hexagonal lanthanum oxide [P3̄m1, trigonal]; DD-RSH-CAM with spin-orbit coupling; calculated band gap 6.30 eV; vs experiment: band gap 5.8 eV (hexagonal)